We ran DFT-LDA on Au8InSn2 in C2/m (-2.25% biaxial strain in the (001) plane, other dimensions held) and found that its DOS near EF (about ±0.4 eV) is 0.312 states/eV per atom.
When Al2 Ga1 Mn1 in P63/mmc, hexagonal (90-degree spiral spin configuration) is calculated with DFT-LDA, the DOS near EF (about ±0.4 eV) is 0.888 states/eV per atom and the max. atomic spin moment ms is 0.289 Bohr magnetons.
We ran DFT-LDA on S4 Te4 V3 W1 in P-6m2, hexagonal and found that its DOS near EF (about ±0.4 eV) is 0.705 states/eV per atom, its spin polarization around the Fermi energy is -5.04 % and its max. atomic spin moment ms is 0.295 Bohr magnetons.
When Mo3 Nb1 Se6 Te2 in P3m1, trigonal is calculated with OFR2, the DOS near EF (about ±0.4 eV) is 0.264 states/eV per atom.
We ran DFT-LDA on C5 Nb6 S1 in P-31m, trigonal and found that its DOS near EF (about ±0.4 eV) is 0.470 states/eV per atom.
We ran HISS on Ga1 Pd6 Zr1 in Amm2, orthorhombic (biaxial ε∥ = +1%, (001) plane) and found that its DOS near EF (about ±0.4 eV) is 0.186 states/eV per atom.
When Ge12 Pb3 Si1 in R3m, rhombohedral is calculated with DFT (PBEsol), the DOS near EF (about ±0.4 eV) is 0.133 states/eV per atom.
When Co2 Ga1 Mn1 in P4/mmm, tetragonal (P4/mmm site ordering, fraction of unlike pairs = 67%) is calculated with SOGGA (remark: doubtful: the result may owe much to the strain of another method's geometry), the DOS near EF (about ±0.4 eV) is 0.751 states/eV per atom.
We ran DFT (PBEsol) on Cl12 Mo1 Rb2 W1 in R-3m, rhombohedral ((0001) plane strained biaxially by +4.5%, remaining dimensions unchanged) (remark: doubtful: the average over energy may be far from the value at the Fermi level itself, and can even change the other way) and found that its DOS near EF (about ±0.4 eV) is 0.565 states/eV per atom.
When Cr1 Fe2 Ni9 in P4/mmm, tetragonal is calculated with r2SCAN meta-GGA, the DOS near EF (about ±0.4 eV) is 0.735 states/eV per atom, the spin polarization around the Fermi energy is -5.35 % and the max. atomic spin moment ms is 3.208 Bohr magnetons.
When VSn3S7Se in P3m1 (-2% biaxial strain in the (0001) plane) is calculated with rVV10, the DOS near EF (about ±0.4 eV) is 0.298 states/eV per atom, the spin polarization around the Fermi energy is 68.45 %, the max. atomic spin moment ms is 1.124 Bohr magnetons, the strain energy Es is 6.762 meV/atom and the average in-plane stress (tensile positive) is -2.517 GPa.
When Ag3 F7 Fe1 in Cmmm, orthorhombic (applied [100]–[001] shear of +1.8%) is calculated with AM05, the DOS near EF (about ±0.4 eV) is 0.565 states/eV per atom, the spin polarization around the Fermi energy is 32.24 % and the max. atomic spin moment ms is 3.997 Bohr magnetons.